Computed values

Compound & System & Functional & Remark & Initial-state O 1s binding-energy shift (relative to its element's mean in the defect-free film) [eV] & Initial-state O 1s binding-energy shift (relative to the same atom without the defect) [eV] \\
\hline
amorphous In-Ga-Zn oxide (In:Ga:Zn = 2:1:3) & O atom (bonded to 1 In, 1 Ga and 2 Zn; 3.76 Å from the defect) at an O vacancy with two H 3.6 and 3.9 Å away (charge +2; as one H on metal and a hydroxyl; the missing O was bonded to 1 In and 3 Zn; the metals nearest to the vacant site are Zn at 1.7 Å, Zn at 2.2 Å, Zn at 2.2 Å, In at 2.5 Å and Zn at 3.0 Å) & r2SCAN & not checked against measurements; a learned potential made the glass; without the cell's charged background, about 0.2 eV higher per unit of positive charge; with the core hole its sign may differ & 0.77 & 0.45 \\
amorphous ternary oxide containing indium and gallium in a mole ratio of 1 to 5 & O atom (bonded to 1 In and 2 Ga; 2.86 Å from the defect) at an O vacancy (charge 0; the missing O was bonded to 4 Ga; nearest metals Ga at 1.5 Å, Ga at 2.0 Å, Ga at 2.3 Å, Ga at 2.4 Å and Ga at 3.3 Å) & r2SCAN & not checked against measurements; a learned potential made the glass; with the core hole its sign may differ & 0.28 & -0.05 \\
amorphous In-Ga oxide (In:Ga = 2:1) & O atom (bonded to 3 In and 1 Ga; 3.91 Å from the defect) at an O vacancy (charge 0; the missing O was bonded to 2 In and 1 Ga; nearest metals Ga at 1.7 Å, In at 1.9 Å, In at 2.4 Å, In at 3.0 Å and Ga at 3.1 Å) & r2SCAN & not checked against measurements; a learned potential made the glass; with the core hole its sign may differ & 0.07 & 0.10 \\
amorphous In-Ga-Zn oxide (In:Ga:Zn = 1:1:2) & O atom (bonded to 3 In and 1 Zn; 2.83 Å from the defect) at an O vacancy (charge +2; the missing O was bonded to 2 In and 2 Zn; nearest metals Zn at 2.3 Å, In at 2.3 Å, In at 2.3 Å, Zn at 2.8 Å and Zn at 3.2 Å) & r2SCAN & not checked against measurements; a learned potential made the glass; without the cell's charged background, about 0.2 eV higher per unit of positive charge; with the core hole its sign may differ & 0.53 & 0.66 \\
amorphous ternary oxide containing gallium and zinc in a mole ratio of 1 to 1 & O atom (bonded to 1 Ga and 3 Zn; 3.87 Å from the defect) at an O vacancy holding one H (charge +1; as H on metal; the missing O was bonded to 2 Ga and 1 Zn; nearest metals Ga at 1.5 Å, Ga at 2.1 Å, Zn at 2.3 Å, Ga at 3.3 Å and Ga at 3.4 Å) & r2SCAN & not checked against measurements; a learned potential made the glass; without the cell's charged background, about 0.2 eV higher per unit of positive charge; with the core hole its sign may differ & 0.58 & -0.03 \\
amorphous ternary oxide containing gallium and zinc in a mole ratio of 5 to 1 & O atom (bonded to 3 Ga; 3.26 Å from the defect) at interstitial H (charge +1; as a hydroxyl; nearest metals Ga at 2.4 Å, Zn at 2.5 Å, Ga at 3.0 Å, Ga at 3.1 Å and Ga at 3.2 Å) & r2SCAN & not checked against measurements; a learned potential made the glass; without the cell's charged background, about 0.2 eV higher per unit of positive charge; with the core hole its sign may differ & -0.17 & 0.19 \\
amorphous ternary oxide containing indium and zinc in a mole ratio of 2 to 1 & O atom (bonded to 3 In and 1 Zn; 3.45 Å from the defect) at an O vacancy (charge +2; the missing O was bonded to 4 In and 1 Zn; nearest metals Zn at 2.3 Å, In at 2.4 Å, In at 2.4 Å, In at 2.5 Å and In at 2.8 Å) & r2SCAN & not checked against measurements; a learned potential made the glass; includes a lasting rearrangement of the glass; without the cell's charged background, about 0.2 eV higher per unit of positive charge; with the core hole its sign may differ & -0.06 & -0.20 \\
amorphous In-Ga-Zn oxide (In:Ga:Zn = 2:3:1) & O atom (bonded to 1 In, 1 Ga and 1 Zn; 3.79 Å from the defect) at an O vacancy with one H 3.4 Å away (charge -1; as H on metal; the missing O was bonded to 2 In, 1 Ga and 1 Zn; the metals nearest to the vacant site are In at 1.5 Å, In at 1.8 Å, In at 2.6 Å, In at 2.8 Å and Ga at 3.4 Å) & r2SCAN & not checked against measurements; a learned potential made the glass; metals trap two of the electrons, and in HSE06 such forms are almost never as stable as charge +1; without the cell's charged background, about 0.2 eV higher per unit of positive charge; with the core hole its sign may differ & -0.98 & 0.05 \\
amorphous multicomponent oxide with In, Ga and Zn cations in a mole ratio of 4:1:1 & O atom (bonded to 3 In; 2.88 Å from the defect) at an O vacancy with one H 2.5 Å away (charge -1; as H on metal; the missing O was bonded to 4 In; the metals nearest to the vacant site are In at 1.9 Å, In at 2.0 Å, In at 2.0 Å, In at 2.4 Å and In at 3.7 Å) & r2SCAN & not checked against measurements; a learned potential made the glass; the structure isn't a minimum in HSE06; it may ionize in a larger cell; metals trap two of the electrons, and in HSE06 such forms are almost never as stable as charge +1; includes a lasting rearrangement of the glass; without the cell's charged background, about 0.2 eV higher per unit of positive charge; with the core hole its sign may differ & -0.20 & 0.01 \\
amorphous In-Zn oxide (In:Zn = 1:5) & O atom (bonded to 4 Zn; 3.93 Å from the defect) at interstitial H (charge -1; as a hydroxyl; nearest metals Zn at 2.4 Å, Zn at 2.4 Å, Zn at 2.4 Å, Zn at 2.6 Å and Zn at 2.7 Å) & r2SCAN & not checked against measurements; a learned potential made the glass; metals trap two of the electrons, and in HSE06 such forms are almost never as stable as charge +1; includes a lasting rearrangement of the glass; without the cell's charged background, about 0.2 eV higher per unit of positive charge; with the core hole its sign may differ & 0.04 & -0.10 \\
amorphous ternary oxide containing gallium and zinc in a mole ratio of 1 to 2 & O atom (bonded to 4 Zn; 3.06 Å from the defect) at interstitial H (charge -1; as H on metal; nearest metals Zn at 1.6 Å, Zn at 1.7 Å, Zn at 2.9 Å, Zn at 3.1 Å and Ga at 3.2 Å) & r2SCAN & not checked against measurements; a learned potential made the glass; usually not the lowest form at this charge; without the cell's charged background, about 0.2 eV higher per unit of positive charge; with the core hole its sign may differ & -0.36 & -0.18 \\
amorphous In-Ga-Zn oxide (In:Ga:Zn = 1:2:1) & O atom (bonded to 1 In and 2 Ga; 3.17 Å from the defect) at an O vacancy (charge 0; the missing O was bonded to 1 In and 2 Ga; nearest metals Ga at 1.6 Å, Ga at 1.6 Å, In at 2.9 Å, Ga at 3.1 Å and Zn at 3.1 Å) & r2SCAN & not checked against measurements; a learned potential made the glass; with the core hole its sign may differ & -0.11 & 0.05 \\
amorphous ternary oxide containing indium and zinc in a mole ratio of 1 to 2 & O atom (bonded to 1 In and 3 Zn; 2.90 Å from the defect) at an O vacancy with one H 2.5 Å away (charge -1; as H on metal; the missing O was bonded to 1 In and 3 Zn; the metals nearest to the vacant site are In at 1.6 Å, Zn at 1.8 Å, Zn at 1.8 Å, Zn at 2.1 Å and In at 3.4 Å) & r2SCAN & not checked against measurements; a learned potential made the glass; it may ionize in a larger cell; metals trap two of the electrons, and in HSE06 such forms are almost never as stable as charge +1; without the cell's charged background, about 0.2 eV higher per unit of positive charge; with the core hole its sign may differ & 0.16 & -0.30 \\
amorphous multicomponent oxide with In, Ga and Zn cations in a mole ratio of 1:4:1 & O atom (bonded to 1 In, 1 Ga and 1 Zn; 3.43 Å from the defect) at an O vacancy (charge +2; the missing O was bonded to 1 In and 2 Ga; nearest metals Ga at 2.6 Å, In at 2.6 Å, Ga at 2.8 Å, Ga at 3.0 Å and Ga at 3.2 Å) & r2SCAN & not checked against measurements; a learned potential made the glass; without the cell's charged background, about 0.2 eV higher per unit of positive charge; with the core hole its sign may differ & -0.07 & 0.35 \\
a-InGaZnO$_{4}$ (low density, 4.75 g/cc) & O atom (bonded to 1 In, 1 Ga and 1 Zn; 3.15 Å from the defect) at an O vacancy holding one H (charge +1; as H on metal; the missing O was bonded to 2 In and 1 Ga; nearest metals Ga at 1.7 Å, In at 2.2 Å, In at 2.3 Å, Ga at 3.0 Å and Zn at 3.1 Å) & r2SCAN & not checked against measurements; a learned potential made the glass; without the cell's charged background, about 0.2 eV higher per unit of positive charge; with the core hole its sign may differ & -0.05 & -0.24 \\
amorphous multicomponent oxide with In, Ga and Zn cations in a mole ratio of 10:1:1 & O atom (bonded to 3 In and 1 Zn; 3.76 Å from the defect) at interstitial H (charge -1; as H on metal; nearest metals Zn at 1.9 Å, Ga at 2.0 Å, In at 2.1 Å, In at 3.1 Å and In at 3.1 Å) & r2SCAN & not checked against measurements; a learned potential made the glass; usually not the lowest form at this charge; without the cell's charged background, about 0.2 eV higher per unit of positive charge; with the core hole its sign may differ & 0.04 & 0.01 \\